Calculated properties

We ran HSE06 hybrid DFT on a Zn_{Ga} center in β-gallium(III) oxide (C2/m, no. 12) (charge +1, spin 1, on the Ga site with 4 O at a mean 1.84 Å, about Cs symmetry, nucleus: Ga with 6 O at 1.93 to 2.09 Å, 3.36 Å from the atom with the most spin, mean of 2 alike) (remark: the isotropic part lacks core polarization) and found that its A_iso(⁶⁹Ga) is -9.27 MHz and its Ga-69 dipolar hyperfine constant A_dip (A∥ = A_iso + 2A_dip) is 0.20 MHz.